Computed values

Ba2ZnSb2 [Ibam], (010) surface by r2SCAN -> surface energy 0.32 J m-2
C3STi4 [P63/mmc] by r2SCAN -> average volume per atom 11.3 Å3/atom
BiGa2S4 [P4/nnc], temperature: 600, bands: hse06, carriers: electrons, doping: 19 by AMSET without the carriers' screening of phonons (r2SCAN's bands fitted to HSE06's, without spin-orbit coupling) -> electron mobility at 600 K (AMSET) 1 cm² V⁻¹ s⁻¹, AMSET-calculated n-type mobility at 600 K along the axis with the second-highest mobility 1 cm² V⁻¹ s⁻¹, relative contribution of polar optical phonons to electron scattering in the pure crystal at 600 K 92 %, 1/τ_POP (electrons, pure crystal, 600 K) 478.0 per ps, electron mobility at n = 10¹⁹ cm⁻³ and 600 K (AMSET) 1 cm² V⁻¹ s⁻¹, electrical conductivity σ calculated with AMSET for 10¹⁹ cm⁻³ electron doping at 600 K 1 S/cm
La10O3Sn4 [I4/mmm] by r2SCAN+rVV10 -> intermediate-to-maximum principal plasma frequency ratio 1, solar absorptance of a flat surface 48 %, luminous transmittance in daylight (200 nm film) 0.00 %, −ε′/ε″ (555 nm) 0.08, optical reflectance for 555 nm light 47 %, difference in reflectivity between polarization directions at a wavelength of 555 nm 0 points